DFT-r2SCAN run on monoclinic Fe13Si2 in C2/m, No. 12 (remark: doubtful; without LO-TO splitting) finished: highest zone-center phonon frequency = 352 cm⁻¹